Computed values

- clean W(110) surface, surface W atom (bonded to 10 W, and to Cl and Hf of the adsorbate; level with the adsorbate-free surface's top heavy atom) beside reacted HfCp2Cl2 (split into C10H9ClHf (on W), H (on W) and Cl (on W)), areal coverage of 0.88 per square nanometer: r2SCAN+rVV10 (remark: other products may be lower) shortest W-W bond distance 2.68 angstrom, maximum W–W bond length 3.27 angstrom, W–Cl bond length to the adsorbate 2.63 angstrom, W–Hf bond length to the adsorbate 3.02 angstrom